According to r2SCAN on HSE06 geometries, interstitial Cl (Cl_i) in diamond cubic Si (charge 0, spin 1/2, about C2 symmetry, nucleus: Si with 4 Si at 2.34 to 2.36 Å, 5.43 Å from the atom with the most spin, mean of 2 alike) (remark: the cell is far too small for this state; sensitive to the k-mesh) has a ∫(ρ↑ − ρ↓) dV over the atom's Voronoi cell of 0.010 electrons.

According to r2SCAN on HSE06 geometries, La on Hf's site next to interstitial Cu in monoclinic HfO2 (space group P21/c) (charge +1, spin 1/2, about C1 symmetry, nucleus: Hf with 7 O at 2.06 to 2.21 Å and 1 Cu at 2.56 Å, 2.56 Å from the atom with the most spin) has a ∫(ρ↑ − ρ↓) dV over the atom's Voronoi cell of -0.005 electrons.

According to DD-PBE0 on HSE06 geometries, the B-H pair (B_C–H_i) in 3C-SiC (space group F-43m, no. 216) (3C polytype, charge +1, spin 1/2, about C2v symmetry, nucleus: Si with 3 C at 1.87 to 1.88 Å and 1 B at 2.01 Å, 2.01 Å from the atom with the most spin, mean of 2 alike) (remark: probably depends on the cell's size) has a ∫(ρ↑ − ρ↓) dV over the atom's Voronoi cell of 0.044 electrons.

At the DD-PBE0 on HSE06 geometries level, Hg replacing Mg (HgMg) in B1 MgO (charge +1, spin 1/2, about D4h symmetry, nucleus: Hg with 6 O at 2.17 to 2.29 Å, part of the defect and with the most spin) shows a ∫(ρ↑ − ρ↓) dV over the atom's Voronoi cell of 0.237 electrons.

According to r2SCAN on HSE06 geometries, Na on a lattice site (NaC) in C (space group Fd-3m, no. 227) (charge 0, spin 3/2, about Td symmetry, nucleus: C with 4 C at 1.54 to 1.55 Å, 2.54 Å from the atom with the most spin, mean of 12 alike) has a ∫(ρ↑ − ρ↓) dV over the atom's Voronoi cell of 0.015 electrons.

According to HSE06, Ta on Al's site in α-Al2O3 (space group R-3c) (charge 0, spin 1, about C3 symmetry, nucleus: Ta with 6 O at 2.04 to 2.12 Å, part of the defect and with the most spin) has a ∫(ρ↑ − ρ↓) dV over the atom's Voronoi cell of 1.410 electrons, a N_s↑ − N_s↓ in the atom's PAW sphere of 0.154 electrons, a site-projected net spin of p character (PAW sphere) of 0.002 electrons, an integrated d spin density inside the atomic PAW sphere of 1.419 electrons and a f-electron spin density integrated over the atomic PAW sphere of 0.001 electrons.

According to DD-PBE0 on HSE06 geometries, F on O's site next to F on O's site in monoclinic ZrO2 (space group P21/c) (charge +1, spin 1/2, on the O site with 3 Zr at a mean 2.09 Å and the O site with 3 Zr at a mean 2.09 Å, about C1 symmetry, nucleus: Zr with 7 O at 2.07 to 2.30 Å, 3.33 Å from the atom with the most spin) has a ∫(ρ↑ − ρ↓) dV over the atom's Voronoi cell of 0.045 electrons.

According to PBEsol on HSE06 geometries, Sn on Si's site next to interstitial Na in α-quartz SiO2 (space group P3221) (charge 0, spin 1/2, about C1 symmetry, nucleus: Si with 4 O at 1.60 to 1.63 Å, 3.11 Å from the atom with the most spin) has a ∫(ρ↑ − ρ↓) dV over the atom's Voronoi cell of 0.002 electrons.

At the PBEsol on HSE06 geometries level, the Bi-S pair (BiGe–SGe) in diamond-cubic Ge (at the measured lattice, charge 0, spin 1/2, about Cs symmetry, nucleus: Ge with 4 Ge at 2.45 Å, 6.15 Å from the atom with the most spin, mean of 2 alike) (remark: this charge is never the stable one; sensitive to the k-mesh) shows a ∫(ρ↑ − ρ↓) dV over the atom's Voronoi cell of 0.025 electrons.

According to PBEsol on HSE06 geometries, Ir replacing Si (IrSi) in β-Si3N4 (charge -2, spin 1/2, about C1 symmetry, nucleus: Ir with 5 N at 2.01 to 2.43 Å, part of the defect and with the most spin) (remark: the ground state is unsure) has a ∫(ρ↑ − ρ↓) dV over the atom's Voronoi cell of 0.565 electrons.

According to HSE06, As on Ga's site next to O on As's site in zinc-blende GaAs (space group F-43m) (charge 0, spin 1/2, about C3v symmetry, nucleus: Ga with 4 As at 2.45 to 2.46 Å, 11.96 Å from the atom with the most spin, mean of 3 alike) (remark: this charge is never the stable one; the cell is far too small for this state) has a ∫(ρ↑ − ρ↓) dV over the atom's Voronoi cell of 0.006 electrons, a N_s↑ − N_s↓ in the atom's PAW sphere of 0.004 electrons and a site-projected net spin of p character (PAW sphere) of 0.002 electrons.

At the PBEsol on HSE06 geometries level, the Ga-In pair (GaSn–InSn) in rutile SnO2 (space group P42/mnm, no. 136) (charge -1, spin 1/2, about Cs symmetry, nucleus: Sn with 6 O at 2.04 to 2.07 Å, 4.78 Å from the atom with the most spin) shows a ∫(ρ↑ − ρ↓) dV over the atom's Voronoi cell of -0.001 electrons.

At the PBEsol on HSE06 geometries level, Au replacing Al (AuAl) in wurtzite AlN (charge +2, spin 1, about C3v symmetry, nucleus: Au with 4 N at 2.07 to 2.10 Å, part of the defect, 2.09 Å from the atom with the most spin) shows a ∫(ρ↑ − ρ↓) dV over the atom's Voronoi cell of 0.440 electrons.

According to PBEsol on HSE06 geometries, the Al-Li pair (AlGa–LiGa) in β-Ga2O3 (space group C2/m, no. 12) (charge +1, spin 3/2, on the Ga site with 4 O at a mean 1.84 Å and the Ga site with 6 O at a mean 2.00 Å, about C1 symmetry, nucleus: Al with 6 O at 1.87 to 2.02 Å, part of the defect, 1.94 Å from the atom with the most spin) (remark: the ground state is unsure) has a ∫(ρ↑ − ρ↓) dV over the atom's Voronoi cell of -0.006 electrons.

According to PBEsol on HSE06 geometries, O on P's site next to Te on P's site in zinc-blende GaP (space group F-43m) (charge +1, spin 1/2, about C1 symmetry, nucleus: Ga with 4 P at 2.36 Å, 3.87 Å from the atom with the most spin, the lower in isotropic coupling's size of 2 such) (remark: this charge is never the stable one) has a ∫(ρ↑ − ρ↓) dV over the atom's Voronoi cell of 0.021 electrons.

According to HSE06, Hg replacing Ge (HgGe) in rutile GeO2 (charge -1, spin 1/2, about D2h symmetry, nucleus: Hg with 6 O at 2.09 to 2.15 Å, part of the defect and with the most spin) has a ∫(ρ↑ − ρ↓) dV over the atom's Voronoi cell of 0.312 electrons, a N_s↑ − N_s↓ in the atom's PAW sphere of -0.022 electrons, a site-projected net spin of p character (PAW sphere) of -0.020 electrons and an integrated d spin density inside the atomic PAW sphere of 0.333 electrons.